Computed values

Within DFT-r2SCAN, the calcium holmium tantalum oxide Ca2HoTaO6 in P2_1/c is found to have a highest polar longitudinal optical phonon frequency of 718 cm-1.